Task: estimate the r2SCAN result for ordered PbSe0.75Te0.25 (No. 65).
Answer: lattice parameter a 8.862 Å, length of lattice vector b 12.54 Å and c lattice constant 4.433 Å

Q: What does LDA give for a neutral Ca-on-Al antisite (12-fold site) in CaMn4Al8 (Immm) (26-atom cell)?
A: The electronic density of states near the Fermi level (within about 0.4 eV) is 0.812 states/eV per atom, the total magnetic moment per cell is 0.027 μ_B and the maximum site-projected spin moment is 0.018 μ_B.

Q: What does PBEsol give for a neutral missing magnesium atom (site 2 of 5) in CaMg14Hf (No. 123) (32-atom cell, from the pure elements)?
A: The E_f is 0.84 eV.

Task: estimate the rSCAN result for TaNbVO6 (No. 8) (remark: doubtful: it includes the strain energy of another functional's geometry).
Answer: formation energy per atom -2.85 eV per atom

Q: What does PBEsol give for a neutral Pd interstitial in Co3Pd2CuSe8 (R3m) (28-atom cell)?
A: The max. displacement of host atoms is 0.240 Å.

Task: estimate the SevenNet-0 (machine-learned potential) result for Mg2Pd3Sn3 (P63/mcm) (remark: without LO-TO splitting).
Answer: top zone-centre optical mode 329 cm⁻¹

Task: estimate the r2SCAN result for ScSbO4 (No. 14).
Answer: formation energy per atom -2.56 eV per atom

Task: estimate the PBEsol result for a (110) slab of Zr2MoRh (No. 225) (4.6 Å film).
Answer: vacuum work function 4.16 eV

Q: What does optB88-vdW give for Mn4Ir3PtSn4 (No. 215) (remark: not the ground state; doubtful: it includes the strain energy of another functional's geometry)?
A: The ΔH_mix relative to MnPtSn (F-43m) and MnIrSn (F-43m) is 0.808 meV atom⁻¹.

Task: estimate the PBEsol result for a neutral Ga vacancy (site 1 of 3) in Ga7N3As4 (R3) (42-atom cell).
Answer: theoretical highest occupied to lowest unoccupied eigenvalue gap 0.000 eV

Task: estimate the r2SCAN result for ordered In0.5Al0.5As0.5Sb0.5 (No. 160).
Answer: formation energy per atom -0.31 eV per atom

Task: estimate the r2SCAN result for ordered TaW0.5Mo0.5 (No. 99).
Answer: lattice parameter a 3.207 Å, c lattice constant 6.540 Å, ρ 15.84 g/cm³, average nearest-neighbor distance ⟨dNN⟩ 2.769 Å and minimum distance between any two atoms 2.740 Å

Task: estimate the HSE06 result for a nitrogen substitutional on oxygen (site 2 of 4) in Cs2Li2TiO4 (No. 2) (1 in 16) (remark: doubtful).
Answer: theoretical largest energy gap near the Fermi level 2.307 eV

Q: What does PBEsol give for a (11-20) slab of Sr2BiI (No. 166) (9.7 Å film)?
A: The surface energy σ is 0.53 J/m2.

Task: estimate the r2SCAN result for a (11-20) slab of Ti2PtNiAl2 (No. 187) (8.7 Å film).
Answer: average nearest-neighbor distance ⟨dNN⟩ 2.526 Å, film thickness measured between the outermost atomic centers 6.997 Å and minimum distance between any two atoms 2.406 Å

Task: estimate the r²SCAN+D3(BJ) result for a vanadium substitutional on indium in chalcopyrite AgInSe2 (No. 122) (1 in 8) (remark: doubtful: it includes the strain energy of another functional's geometry).
Answer: substitutional energy 0.06 eV